Computed values

formula	space group	system	method	remark	result
InGaAlP3	P3m1	(11-20) surface, 6.0 Å film	RPBE+D3	doubtful: it includes the strain energy of another functional's geometry	surface formation energy 0.89 J/m²
TaNbN2	P321	-	PBEsol	doubtful	density of states within about 0.4 eV of the Fermi energy 0.131 states/eV per atom
ZrTiN2O	Cc	(010) facet, slab thickness = 10.8 Å	MACE-MPA-0 (machine-learned potential)	-	surface formation energy 1.27 J/m²
CoNiGe2Si2	R3m	Pd_Co, on 1 of 4 sublattice sites	RPBE	doubtful	substitution energy E_sub 0.50 eV